* InGaZnO4 (indium gallium zinc oxide) (space group P2/m), N(O)-F(O), ordered cation sublattice, most stable configuration taken separately for each charge state: DD-r2SCAN (remark: the pair may not be bound; not checked against measurements) relaxation volume in charge state +3 with the Fermi level at the valence band maximum 18.1 Å^3, relaxation volume of the defect with charge +3, electron chemical potential at the CBM 29.2 Å^3
* ordered Hf0.5Zr0.5O2 (space group Pc), Cu(i) defect, atomically ordered alloy, minimum-energy site along the migration pathway: DFT-HSE06 (remark: a rival form or path lies close; not checked against measurements) relaxation volume in charge state +1 with the Fermi level at the valence band maximum 9.3 Å^3, relaxation volume of the defect with charge +1, electron chemical potential at the CBM 11.1 Å^3
* monoclinic ZrO2 (space group P21/c), Nb on Zr's site, in its lowest form at each charge: DFT-HSE06 (remark: not checked against measurements) relaxation volume in charge state 0 -2.0 Å^3
* Si2N2O (space group Cmc21), O on N's site next to a vacancy of Si, in its lowest form at each charge: DFT-r2SCAN (remark: not checked against measurements) relaxation volume in charge state 0 -11.5 Å^3
* Ni5Al3 (space group Cmmm), off-center N on Al's site, the 2b Al site, with the a axis shorter than b: DFT-r2SCAN relaxation volume in a 192-site supercell 0.1 Å^3, d_min(defect–Ni) 1.83 angstrom, displacement of the N defect atom from its site center 1.49 angstrom
* SiC (carborundum) (space group P63mc), Ge_C at the (0001) double Shockley stacking fault (2SSF) of type (6,2), 4H polytype, Zhdanov symbol read towards the Si-terminated face, charge state q = 0: r2SCAN (VASP) relaxation volume at a bulk-like site far from the fault plane 16.5 Å^3
* wurtzite gallium mononitride (space group P63mc), P(N)-F(N), most stable configuration of each charge state: DD-r2SCAN (remark: not checked against measurements) relaxation volume in charge state +2 with the Fermi level at the valence band maximum 20.3 Å^3, relaxation volume of the defect with charge +2, electron chemical potential at the CBM 32.4 Å^3, sensitivity of the defect formation energy to biaxial tensile strain in the (001) plane, charge state +2, electron chemical potential at the VBM -481 meV/%, rate of change of the formation energy with uniaxial-stress tensile strain along [100], q = +2, Fermi energy at the valence band edge, lowest value over orientations -167 meV/%, max ∂E_form/∂ε for [100] uniaxial stress, tension positive, maximum taken over orientations, charge state q = +2, εF = VBM -151 meV/%
* c-indium sesquioxide, Cr(In) defect, most stable configuration of each charge state: DD-r2SCAN (remark: not checked against measurements) relaxation volume in charge state +2 with the Fermi level at the valence band maximum -6.9 Å^3, relaxation volume of the defect with charge +2, electron chemical potential at the CBM 4.5 Å^3
* NiAl (nickel monoaluminide) (space group Pm-3m), In(Ni) defect: DFT-r2SCAN relaxation volume in a 216-site supercell 14.1 Å^3, d_min(defect–Al) 2.66 angstrom, QTAIM charge of the In defect atom -0.99 e
* c-boron monoarsenide, Co(B) defect, most stable configuration of each charge state: DFT-HSE06 (remark: not checked against measurements) relaxation volume in charge state 0 11.9 Å^3, lowest (most negative or least positive) strain derivative of the formation energy among defect orientations, (001) biaxial tension, q = 0 -251 meV/%, upper bound over defect orientations of the formation energy change per unit tensile biaxial strain in the (001) plane, defect charge 0 -121 meV/%, strain derivative of the defect formation energy for uniaxial stress along [110] (tensile strain positive), charge state 0, minimum over defect orientations -123 meV/%, rate of change of the formation energy with uniaxial-stress tensile strain along [110], q = 0, highest value over orientations -59 meV/%
* diamond cubic elemental silicon (space group Fd-3m), O(i) defect, most stable configuration of each charge state: DFT-HSE06 relaxation volume in charge state 0 12.6 Å^3, rate of change of formation energy with (001) in-plane biaxial tensile strain at charge 0 -97 meV/%, strain derivative of the defect formation energy for uniaxial stress along [110] (tensile strain positive), charge state 0, minimum over defect orientations -99 meV/%, rate of change of the formation energy with uniaxial-stress tensile strain along [110], q = 0, highest value over orientations 9 meV/%
* cubic yttrium(III) oxide, As(i) defect, lowest-energy state along the hop path: DFT-r2SCAN (remark: a rival form or path lies close; not checked against measurements) relaxation volume in charge state -1 with the Fermi level at the valence band maximum 25.5 Å^3, relaxation volume of the defect with charge -1, electron chemical potential at the CBM 21.1 Å^3
* alpha-Al2O3 (space group R-3c), Pd on Al's site, in its lowest form at each charge: DD-r2SCAN (remark: not checked against measurements) relaxation volume in charge state 0 7.2 Å^3
* HfO2 (hafnium dioxide) (space group Pca21), Ag(i) defect, lowest-energy state along the hop path: DFT-PBEsol (remark: a rival form or path lies close; not checked against measurements) relaxation volume in charge state +1 with the Fermi level at the valence band maximum 16.3 Å^3, relaxation volume of the defect with charge +1, electron chemical potential at the CBM 18.2 Å^3
* monoclinic gallia, O(i)-Ti(Ga), most stable configuration of each charge state: DFT-HSE06 (remark: not checked against measurements) relaxation volume in charge state +1 with the Fermi level at the valence band maximum 7.8 Å^3, relaxation volume of the defect with charge +1, electron chemical potential at the CBM 15.2 Å^3, sensitivity of the defect formation energy to biaxial tensile strain in the (001) plane, charge state +1, electron chemical potential at the VBM -110 meV/%, strain derivative of the defect formation energy under uniaxial tension along [100], charge state +1, Fermi level at the VBM -4 meV/%
* cubic diamond (carbon), Mn(i) defect, lowest-energy state along the hop path: DFT-r2SCAN (remark: this method missed its lab check) relaxation volume in charge state 0 16.2 Å^3